Computed values

Calculations on a (100)-oriented Ta3Mo surface (#139) (film thickness 11.5 Å) with r2SCAN+SOC yield a density of states N(E) averaged over approximately E_F ± 0.2 eV of 1.100 states/eV per atom.
With vdW-DF3-opt2, we obtain for a (101)-oriented LaSc5Zn4 surface (#123) (film thickness 6.5 Å) a density of states N(E) averaged over approximately E_F ± 0.2 eV of 1.355 states/eV per atom.
With rMS-RPBEl, we obtain for a 2D form of GeSeTe (#156) (4-layer) a density of states N(E) averaged over approximately E_F ± 0.2 eV of 0.562 states/eV per atom.
With vdW-DF2, we obtain for a (100)-oriented CaZn3Ge2 surface (#12) (film thickness 21.5 Å) a density of states N(E) averaged over approximately E_F ± 0.2 eV of 0.266 states/eV per atom.
Calculations on a (001)-oriented ZrPtPd2 surface (#63) (film thickness 9.2 Å) with HSE yield a density of states N(E) averaged over approximately E_F ± 0.2 eV of 0.200 states/eV per atom.
Calculations on Pd8Te (#139) with GGA-PBEsol yield a density of states N(E) averaged over approximately E_F ± 0.2 eV of 1.032 states/eV per atom, a G_VRH of 40.97 GPa, a Young's modulus (Voigt–Reuss–Hill average) of 114.6 GPa, an elastic stiffness c11 of 278.7 GPa, an elastic stiffness c12 of 115.3 GPa and an elastic stiffness c13 of 170.0 GPa.
Calculations on a (010)-oriented WInO4 surface (#65) (film thickness 14.1 Å) with GGA-PBEsol yield a density of states N(E) averaged over approximately E_F ± 0.2 eV of 0.479 states/eV per atom.
Calculations on a (100)-oriented CsAgBiCl6 surface (#5) (film thickness 10.7 Å) with HSE (remark: doubtful: the average over energy may be far from the value at the Fermi level itself, and can even change the other way) yield a density of states N(E) averaged over approximately E_F ± 0.2 eV of 0.411 states/eV per atom.